Calculated properties

formula; symmetry; system; method; remark; result
AlN(101̄0) with NH₂ on every surface Al and H on every surface N, one per atom; -; "reaction N-AlMe(OiPr)* + NH3 → N-Al(NH2)(OiPr)* + CH4 (co-reactant's ligand exchange; following N-H* + AlMe2(OiPr) → N-AlMe(OiPr)* + CH4; the grafted Al is bonded to one N and one NH2 of the surface), surface supercell of 0.93 nm²"; rev-vdW-DF2//r2SCAN+rVV10; not checked against measurements; "E_ads of the unreacted molecule (negative = bound) -0.38 eV; overall reaction energy, from separated reactants to separated products -0.39 eV; reaction energy at the most stable site found, from separated reactants to separated products -1.07 eV; reaction energy to the adsorbed product state, referenced to the separated reactants, before desorption -0.59 eV; E_des of the gaseous product 0.20 eV"
SiH3(NMe2) adsorbed on Ge(100)-(2×1), with one OH and one H on each dimer, and every OH on the same side of the row; -; coverage 0.78 per nm², intact; rev-vdW-DF2//r2SCAN+rVV10; "not checked against measurements; at best metastable, as a reacted form is lower in r2SCAN+rVV10"; binding energy to the surface (negative if bound) -0.63 eV
formerly bare MgO(100) after exchanging 2.8 O per nm² for F at 2 F per O; -; reaction O(surface) + 2 HF(g) → 2 F(surface) + H2O(g), cell area 1.41 nm²; RPBE//r2SCAN+rVV10; "not checked against measurements; a rebuilt layer, which a real surface needn't reach"; "mean reaction energy between zero coverage and this coverage -1.83 eV; interval-averaged reaction energy (coverage from 0.7/nm² to the current coverage) -2.05 eV"
MoRhP; #62; DFT-r2SCAN optimised structure, b0 < a0 < c0; LAK; -; "ballistic conductance per unit area across the (001) plane 0.181 ×10¹⁵ S/m²; ballistic conductance per unit area across the (100) plane 0.234 ×10¹⁵ S/m²; ballistic conductance per unit area across the (010) plane 0.345 ×10¹⁵ S/m²; ballistic conductance per unit area across the (110) plane 0.311 ×10¹⁵ S/m²; ballistic conductance per unit area across the (101) plane 0.221 ×10¹⁵ S/m²; ballistic conductance per unit area across the (011) plane 0.315 ×10¹⁵ S/m²"
wurtzite Al0.75Sc0.25N with B on 8.33% of the cation sites; -; (0001) film at -2% biaxial strain, one quasi-random Al32Sc12B4N48 cell, lowest unconstrained path found for polarization reversal in 48 formula units; LDA; not checked against measurements; activation barrier for ferroelectric switching 48.4 meV per formula unit
the reaction RhO(hfac)* → Rh(hfac)* + O* on Rh(111); -; hfac: hexafluoroacetylacetonate; rev-vdW-DF2; -; "stretched Rh-O bond length in the TS geometry (bond breaking) 2.57 angstrom; magnitude of the imaginary frequency at the transition state in the rigid-slab approximation 180 1/cm; net QTAIM charge on the adsorbate in the transition state -1.15 e; ZPE difference between transition state and initial state -0.03 eV"
one K atom on a substrate-free 1T-TiS₂ single layer with an isolated S vacancy in the upper atomic plane of S; -; at the top of the penetration barrier; r2SCAN+rVV10; -; "atom height above the monolayer mid-plane -1.06 angstrom; QB(K) 0.77 e; Hirshfeld magnetic moment of K 0.00 Bohr magnetons; total magnetic moment 2.99 Bohr magnetons; shortest K–S distance d_min 2.71 angstrom; shortest K–Ti distance d_min 3.42 angstrom"
PtCl₂(CO)₂_ads + SiH₃_ads → PtCl(CO)₂_ads + SiH₃Cl_ads over PtSi(011) with Si termination (cell axes b < a < c); -; -; RPBE//rev-vdW-DF2; "this method puts whole depositions too far uphill; a pose with a barely broken bond is lower; a bond is so stretched that an adsorbate may be little more than its pieces"; reaction energy with each species adsorbed separately -0.31 eV
β-Ga2O3 (C2/m) with Si on 1.67% of the Ga sites (6.3×10²⁰ cm⁻³); -; periodic array of neutral dopants, site beside 4 O, at the undoped r2SCAN lattice, no spin-orbit coupling; LAK on r2SCAN geometries; not checked against measurements; "Fermi velocity relative to that of the undoped band, corrected for supercell zone folding 0.99; spectral weight of the unfolded band at the Fermi surface 99 %; contribution of silicon orbitals to the band on the Fermi surface (FS) 0.3 %; projected weight of the undoped band on the atom to be replaced, at the Fermi surface 0.8 %"
coincidence interface of RuAl(110) with Ti(0001); -; 10:18 interface supercell, azimuthal rotation 5.3°, misfit strain of -2.2% and -4.2% taken up by Ti; r2SCAN+rVV10; "the same calculation in r2SCAN missed its lab check; an idealized interface; the partner is strained, as a thick film wouldn't be"; work of adhesion, Wad 5.32 J m⁻²
RuAl; Pm-3m; P on Al's site; r2SCAN + defect scattering theory; not checked against measurements; Δρ0/c in the dilute limit 1.80 μΩ cm per at.%
gaseous Ti(CF3)(OMe)3⁻; -; doublet, anion of: trimethoxo(trifluoromethyl)titanium; ωB97X-D3(BJ); -; "min Hirshfeld ρ_spin(OMe) over individual ligands 0.01; max. Hirshfeld spin population of one OCH3 group 0.05"
the gas-phase oxidative addition Ir(EtCp)(CO) + H2 → IrH2(EtCp)(CO); -; -; PW6B95-D3(BJ)//ωB97X-D3(BJ); "the same calculation in ωB97M-V missed its lab check on transition metals' reaction enthalpies; strong spin-orbit coupling is left out"; reaction enthalpy ΔHr (298 K) -236.0 kJ mol⁻¹
isolated neutral Li–Be diatomic system; -; lowest-lying state found, central collision (b = 0), energy in the centre-of-mass frame; scalar-relativistic LDA; not checked against measurements; apsis of the collision at 1000 eV 0.1049 angstrom
one Mn atom on free-standing monolayer 1H-WS2 with a vacancy of one W and all its six S neighbours; -; where it lands, in a periodic sheet of 74 atoms; HSE06+rVV10 on r2SCAN+rVV10 geometries; -; "highest occupied level relative to vacuum on the atom side -5.91 eV; lowest unoccupied eigenvalue aligned to the electrostatic vacuum potential on the atom's side -5.48 eV"
Σ25 (710)[001] symmetric tilt grain boundary in β-Sn; -; -; r2SCAN; not checked against measurements; work of separation of the perfect crystal along the grain boundary planes 0.92 J m⁻²
amorphous Al₂O₃ capped with amorphous HfO₂; -; "O atom (bonded to 1 Al at 1.77 Å and 2 Hf at 2.03 to 2.17 Å; 0.2 Å into the amorphous Al2O3 from the interface) in a stack"; r2SCAN ΔSCF on HSE06 geometries; "atoms' shifts narrowly missed their lab check; one small model of the interface; the band offset between the layers probably has the wrong sign"; EB − ⟨EB⟩ for O 1s (average taken inside the amorphous HfO₂) 0.13 eV
diffusion of the Al vacancy along the metastable form of the coincidence interface of Al-terminated θ-CuAl2(001) with N-terminated WC-type TaN(0001); -; 3:15 lattice match, 15° rotation, strains of 0.1% and -3.7% in TaN; r2SCAN; "this method missed its lab check; an idealized interface; the clean interface may be only metastable; a lower structure may exist"; "barrier height for diffusive migration along [010] 1.79 eV; barrier height for diffusive migration along [1̄00] 1.79 eV; excess migration barrier over bulk for the easiest direction 1.23 eV; migration barrier in the easiest direction minus the bulk's, plus the segregation energy -0.11 eV"
AlMe3 adsorbed on the bare (110) surface of InAs; -; molecularly adsorbed at 0.64 per nm²; ωB97M-V//r2SCAN+rVV10; "the same calculation in r2SCAN+rVV10 missed its lab check; counts from the monomer, though the vapour can be largely dimers"; binding energy to the surface (negative if bound) -1.22 eV
gaseous TaF4(NHtBu); -; name: (tert-butylamido)tetrafluorotantalum; ωB97X-D3(BJ); -; max. bond angle F-Ta-N 116 deg
B-tantalum pentoxide; -; copper on the tantalum site; G0W0 from r2SCAN + r2SCAN relaxation energies; "less sure for a partly filled d or f shell; the host's gap is unsure; a doubtful quasiparticle; not converged with the cell's size; not checked against measurements"; (4-/3-) charge transition level above the VBM 4.90 eV
amorphous In-Ga-Zn oxide (In:Ga:Zn = 2:3:1); -; O atom (bonded to 2 Ga at 1.77 to 1.78 Å), defect-free, quenched sample 1; r2SCAN; "such values missed their lab check; a learned potential made the glass"; "¹⁷O quadrupole coupling constant (C_Q) -5.10 MHz; η (EFG) 0.89"
formation of 2 H* from surface-bound H₂ on the (111) facet of Ir with an adlayer of 3.1 acetylacetonate ligands per nm²; -; 1.61 nm² cell, acac: acetylacetonate; optB88-vdW//rev-vdW-DF2; "the same calculation in rev-vdW-DF2 missed its lab check on clean surfaces' barriers; an adsorbed state may be short-lived; only a state on top of the layer, and a chemisorbed one may have been missed; it may split as it lands; the layer has a lower arrangement that the search missed; the search may have missed a lower arrangement of the layer; no saddle, as the path falls straight to the products"; E_max(proposed path) − E(adsorbed reactant) 0.03 eV
AcBbA BcCaB configuration of double-layer In₂S₃ (α-In₂Se₃ structure type, inner cations tetrahedral, outer cations octahedral); -; sites labeled bottom to top, uppercase for anions and lowercase for cations; optB86b-vdW; "not checked against measurements; a layer's own planes slip at some shifts, so it may keep its form only by symmetry"; "Ev vs. top-surface vacuum level -7.144 eV; EC − E_vac,top -6.209 eV"